Simulation summary

| Compound | Case | Theory | Remark | Result |
|---|---|---|---|---|
| amorphous InGaZnO₄ cooled from the melt at 3 K/ps | O atom (bonded to 2 In and 1 Zn; to 2 In, 1 Ga and 1 Zn without the defect; 3.68 Å from the defect) at interstitial H (charge -1; as H on metal; nearest metals Zn at 1.7 Å, Ga at 1.8 Å, Ga at 3.0 Å, Zn at 3.3 Å and Ga at 3.3 Å) | DFT (r2SCAN) | such values missed their lab check; a learned potential made the glass; usually not the lowest form at this charge; includes a lasting rearrangement of the glass | nuclear quadrupole coupling constant C_Q of ¹⁷O 4.12 MHz; quadrupole asymmetry parameter η 0.59 |
| amorphous In-Ga-Zn oxide (In:Ga:Zn = 5:1:6) | O atom (bonded to 1 In, 1 Ga and 1 Zn; 2.83 Å from the defect) at an O vacancy holding one H (charge +1; as H on metal; the missing O was bonded to 1 In, 1 Ga and 2 Zn; nearest metals Ga at 1.8 Å, Zn at 2.0 Å, In at 2.1 Å, Zn at 2.7 Å and Zn at 3.0 Å) | HSE06 on r²SCAN geometries | such values missed their lab check; a learned potential made the glass | nuclear quadrupole coupling constant C_Q of ¹⁷O 5.11 MHz |
| amorphous In-Zn oxide (In:Zn = 2:1) | O atom (bonded to 3 In and 1 Zn; 3.46 Å from the defect) at interstitial H (charge +1; as a hydroxyl; nearest metals Zn at 2.3 Å, In at 2.6 Å, In at 2.6 Å, Zn at 2.6 Å and In at 2.9 Å) | HSE06 on r²SCAN geometries | such values missed their lab check; a learned potential made the glass | nuclear quadrupole coupling constant C_Q of ¹⁷O 1.83 MHz |